Computed values

cubic GeHfNi (No. 216), neutral nickel self-interstitial, calculated in a cell of 24 atoms
functional: DD-r²SCANH
computed gap between the highest occupied and lowest unoccupied levels: 0.134 eV

monoclinic Ga₇N₄P₃ (No. 8)
functional: HSE12s
computed gap between the highest occupied and lowest unoccupied levels: 0.000 eV

trigonal Al₄In₂P₃Sb₃ (No. 156), aluminum-site silicon (site 2 of 4), x_Si = 25%
functional: PBEsol
computed gap between the highest occupied and lowest unoccupied levels: 0.000 eV

orthorhombic ordered Ga₀.₇₅Al₀.₂₅P₀.₇₅Sb₀.₂₅ (No. 38), aluminum-site titanium, 1/4 substitution
functional: HSE06
computed gap between the highest occupied and lowest unoccupied levels: 0.976 eV
M_tot per cell: 1 Bohr magnetons
maximum local spin moment: 0.827 Bohr magnetons

monoclinic S₃Ti (No. 11), titanium-site lithium, 1/8 substitution
functional: vdW-DF-C09
computed gap between the highest occupied and lowest unoccupied levels: 0.000 eV

SrTi2Nb2O6 (Cmmm), Cl substituting for O (3-fold site), 1 in 18
functional: N12
computed gap between the highest occupied and lowest unoccupied levels: 0.000 eV

trigonal ordered W₀.₂₅Mo₀.₇₅Se₁.₇₅Te₀.₂₅ (No. 156), tungsten-site bismuth, 1/4 substitution
functional: r²SCAN+D3(BJ)
remark: doubtful: the moment doesn't fit the electron count, so bands are partly filled on this k-mesh
computed gap between the highest occupied and lowest unoccupied levels: 0.000 eV

Ca2AsH (Cmcm), neutral H vacancy, 32-atom cell
functional: PBEsol
computed gap between the highest occupied and lowest unoccupied levels: 0.000 eV

cubic antiperovskite Ba₃OSn
functional: AM05
computed gap between the highest occupied and lowest unoccupied levels: 0.000 eV

monoclinic F₃O₂Re (No. 14), oxygen-site nitrogen (site 2 of 2), 1/16 substitution
functional: HSE06
computed gap between the highest occupied and lowest unoccupied levels: 2.960 eV
M_tot per cell: 1 Bohr magnetons
maximum local spin moment: 0.542 Bohr magnetons

Ga2BiSbO8 (Cmmm), neutral Ga vacancy, 48-atom cell
functional: HSE06
computed gap between the highest occupied and lowest unoccupied levels: 0.991 eV
M_tot per cell: 3 Bohr magnetons
maximum local spin moment: 0.824 Bohr magnetons

trigonal Ga₄NP₃ (No. 156)
functional: HSE06
remark: doubtful: the k-mesh, or the interpolation on it, may be too coarse
computed gap between the highest occupied and lowest unoccupied levels: 0.151 eV

ordered Hf₀.₆Zr₀.₄S₁.₈Te₀.₂, two-dimensional structure
functional: PBEsol
computed gap between the highest occupied and lowest unoccupied levels: 0.046 eV

monoclinic AlAs₃Ga₃N (No. 6), neutral gallium vacancy defect (site 3 of 3), calculated in a cell of 32 atoms
functional: r2SCAN
computed gap between the highest occupied and lowest unoccupied levels: 0.000 eV

orthorhombic ordered In₀.₆₂₅Ga₀.₃₇₅P₀.₃₇₅As₀.₆₂₅ (No. 25), neutral indium vacancy defect (next to 3 As and 1 P), calculated in a cell of 32 atoms
functional: PBEsol
computed gap between the highest occupied and lowest unoccupied levels: 0.000 eV

trigonal ordered Sn₀.₁₈₇₅Ge₀.₇₅Si₀.₀₆₂₅ (No. 156), tin-site indium (site 2 of 3), 1/9 substitution
functional: r2SCAN
computed gap between the highest occupied and lowest unoccupied levels: 0.000 eV